Calculated properties

When a substitutional Na impurity at the Mg site next to a substitutional Na impurity at the Mg site in rock-salt magnesium oxide (charge -1, spin 1/2, about C2v symmetry) is calculated with DD-PBE0 on HSE06 geometries (remark: HSE06, which gave the structure, may spread the hole too far), the total magnesium spin population is -0.02 electrons, the total sodium spin population is 0.01 electrons and the total oxygen spin population is 1.01 electrons.